{"formula": "Cu1 Ga1 O2", "sg": "R-3m, rhombohedral", "case": "on the lattice of AuCuO2", "xc": "DFT-r2SCAN", "⟨d_NN⟩ [Å]": 1.920, "mean bond length between the Ga site and its 6 nearest neighbours [Å]": 2.191}
{"formula": "Cu1 Ni1", "sg": "P3m1, trigonal", "case": "at 8 GPa", "xc": "PET-OMat-S (machine-learned potential)", "mean atomic volume [Å³ per atom]": 11}
{"formula": "BaNb6O16", "sg": "Amm2", "xc": "DFT-PBEsol", "remark": "doubtful", "electron effective mass m* [m_e]": 0.55}
{"formula": "Sn3 U1", "sg": "P4/mmm, tetragonal", "case": "+4.5% biaxial strain in the (110) plane", "xc": "DFT (LDA)", "remark": "doubtful: the result may have an error that comes from the set-up or the analysis", "highest spin moment of any atom [Bohr magnetons]": 1.792}
{"formula": "DyPtPb", "sg": "F-43m", "case": "on the lattice of DyAuPb", "xc": "DFT-HSE06", "magnetic moment [μB/atom]": 1.8}
{"formula": "CH3Br", "sg": "Cmc21, orthorhombic", "xc": "HSEsol", "theoretical bandgap [eV]": 5.9}
{"formula": "Cd1 Mg1 Se6 Zn4", "sg": "P3m1, trigonal", "xc": "PET-OMAD-S (machine-learned potential)", "remark": "without LO-TO splitting", "top zone-centre optical mode [1/cm]": 318}
{"formula": "Ba2 Hf1 O6 Ta1", "sg": "P4/mmm, tetragonal", "xc": "DFT-PBEsol", "mean atomic volume [Å³ per atom]": 14}
{"formula": "Ag1 Al3 Ti1", "sg": "P3m1, trigonal", "xc": "DFT-HSE06", "DOS near E_F (about ±0.2 eV) [states/eV per atom]": 0.444}
{"formula": "Co1 O2 Rh2 Se2", "sg": "Imma, orthorhombic", "xc": "PET-OMAD-S (machine-learned potential)", "B_0 [GPa]": 162}
{"formula": "Y4PdPtN4", "sg": "Cmmm", "case": "on the lattice of La4PdPtN4", "xc": "DFT-r2SCAN", "theoretical bandgap [eV]": 0.0}
{"formula": "Ca1 O2 Sr1", "sg": "P-3m1, trigonal", "case": "P-3m1 order with 12% unlike pairs", "xc": "MACE-MPA-0 (machine-learned potential)", "mean atomic volume [Å³ per atom]": 16}
{"formula": "GaAlAs2", "sg": "P3m1", "case": "on the lattice of GaAlP2", "xc": "DFT-HSE06", "theoretical bandgap [eV]": 1.9}
{"formula": "Au5 Cu3", "sg": "P4/mmm, tetragonal", "xc": "optB88-vdW", "DOS near E_F (about ±0.2 eV) [states/eV per atom]": 0.288}
{"formula": "B1 C1 Fe1 Hf1", "sg": "P4/nmm, tetragonal", "case": "+1.5% biaxial strain in the (001) plane", "xc": "DFT-PBEsol", "remark": "not the ground state", "DOS near E_F (about ±0.2 eV) [states/eV per atom]": 0.357, "spin polarization around the Fermi energy [%]": -49.38, "highest spin moment of any atom [Bohr magnetons]": 1.366, "magnetocrystalline anisotropy energy (MAE, easy axis positive) [meV/atom]": 0.054, "E_MCA/V (easy axis positive) [MJ/m³]": 0.822, "orbital part of the moment on the most strongly magnetic element [Bohr magnetons]": 0.047}
{"formula": "Hf2 In1 Mo1", "sg": "P4/mmm, tetragonal", "xc": "DFT-r2SCAN", "DOS near E_F (about ±0.2 eV) [states/eV per atom]": 0.501, "Fermi-surface average of v_F [10⁵ m/s]": 4.471, "modulus of rigidity (Hill average) [GPa]": 60.77, "E_VRH [GPa]": 158.3, "c11 [GPa]": 224.9, "c12 [GPa]": 98.17}
{"formula": "H8 N2 Pb4 S2", "sg": "C2/c, monoclinic", "xc": "rev-vdW-DF2", "mean atomic volume [Å³ per atom]": 17}
{"formula": "Ge1 Si8 Sn1", "sg": "Imm2, orthorhombic", "xc": "WC", "theoretical smallest direct gap [eV]": 0.178}
{"formula": "Al2 Ga3 P4 Sb1", "sg": "R3m, rhombohedral", "xc": "DFT-PBEsol", "remark": "without LO-TO splitting", "top zone-centre optical mode [1/cm]": 436}
{"formula": "Hf1 O8 Si3", "sg": "C2/m, monoclinic", "xc": "SevenNet-l3i5 (machine-learned potential)", "formation energy [eV/atom]": -2.7}
{"formula": "Mg3 O4 Zn1", "sg": "Pmmm, orthorhombic", "case": "+1% biaxial strain in the (100) plane", "xc": "DFT-PBEsol", "static ε_r": 13}
{"formula": "Li2 Pb1 Sn1", "sg": "F-43m, cubic", "xc": "DFT (LDA)", "DOS near E_F (about ±0.2 eV) [states/eV per atom]": 0.358, "Fermi-surface average of v_F [10⁵ m/s]": 6.228}
{"formula": "Cu1 Nb2", "sg": "P63/mmc, hexagonal", "xc": "DFT-PBEsol", "DOS near E_F (about ±0.2 eV) [states/eV per atom]": 0.895}
{"formula": "Ge2 Pu1", "sg": "P6/mmm, hexagonal", "xc": "DFT-PBEsol", "remark": "not the ground state", "theoretical bandgap [eV]": 0.0}